Simulation summary

crystal, symmetry, case, method, remark, surface energy [J/m²]
TiMo8, I4/mmm, "(110) surface, 13.3 Å film", HSE06 hybrid DFT, doubtful: it includes the strain energy of another functional's geometry, 3.22
Au12Ge(001) surface, "Im-3, No. 204", t_film = 3.8 Å, DFT (PBEsol), -, 1.09
Zr2ScMg(110) surface, "P4mm, No. 99", t_film = 6.7 Å, PET-MAD-S 1.6 (machine-learned potential), -, 1.34
InZnPtZr(110) surface, "F-43m, No. 216", t_film = 4.6 Å, r2SCAN+SOC, doubtful: it includes the strain energy of another functional's geometry, 1.16
YPdAs2, P4/nmm, "(100) surface, 12.0 Å film", DFT (PBEsol), "doubtful: the cells may differ in a second way, such as a distortion that only some of them made, so their differences needn't come from the stated change", 1.18
Al5Ir4Nb(110) surface, "P4/mmm, No. 123", t_film = 8.4 Å, PET-OMat-S (machine-learned potential), -, 1.82
Zn2La3Sr(101) surface, "P4/mmm, No. 123", t_film = 10.9 Å, DFT (PBEsol), -, 0.87
Al2Zn3Ag3(010) surface, "C2/m, No. 12", t_film = 9.1 Å, HSE06 hybrid DFT, doubtful: it includes the strain energy of another functional's geometry, 0.70
InGeO3, P-31m, "(10-10) surface, 9.2 Å film", DFT-LDA, doubtful: it includes the strain energy of another functional's geometry, 1.29
MoCuO4-III(100) surface, "P-1, No. 2", t_film = 13.9 Å, DFT (PBEsol), not the ground state; doubtful, 2.33
Bi2CoLa4(100) surface, "I4/mmm, No. 139", t_film = 7.4 Å, HISS, doubtful: it includes the strain energy of another functional's geometry, 0.76
TiNb10, C2/m, "(001) surface, 12.3 Å film", MACE-MPA-0 (machine-learned potential), -, 2.40